Computed values

| Compound | Symmetry | System | Method | Average Fermi velocity [×10⁵ m/s] |
|---|---|---|---|---|
| yttrium copper germanide YCu2Ge2 | I4/mmm | after r2SCAN structural relaxation | HSE06 | 9.76 |
| Pd3Te2 | Cmcm | r2SCAN structure, axes a < c < b | r2SCAN | 6.13 |